First-principles data

Task: estimate the r2SCAN+rVV10 result for CaInVF6 (P312, trigonal) (-0.75% uniaxial strain along [0001]).
Answer: magnetization M 0.22 Bohr magnetons per atom

Q: What does TM give for YZrCu2 (Fm-3m, cubic) (remark: doubtful)?
A: The magnetization M is 0.18 Bohr magnetons per atom.

Q: What does HSEsol give for GdIr2Si2 (I4/mmm) (-2% biaxial strain in the (001) plane)?
A: The magnetization M is 0.00 Bohr magnetons per atom.

Task: estimate the DFT-LDA result for Sr3Fe2PbO9 (P-3m1, trigonal).
Answer: magnetization M 0.43 Bohr magnetons per atom

Q: What does r2SCAN-L give for VFeIrPt (Pmmm, orthorhombic) (remark: doubtful)?
A: The magnetization M is 0.43 Bohr magnetons per atom.

Task: estimate the hybrid DFT (HSE06) result for Ba2VS2Se2 (I4/mmm, tetragonal) (on the lattice of Ba2TaS2Se2).
Answer: magnetization M 0.14 Bohr magnetons per atom

Task: estimate the DFT (PBEsol) result for Zr3TiPb2O4 (Amm2, orthorhombic).
Answer: magnetization M 0.07 Bohr magnetons per atom

Task: estimate the DFT (PBEsol) result for GdSnAl3 (I4mm, tetragonal).
Answer: magnetization M 1.39 Bohr magnetons per atom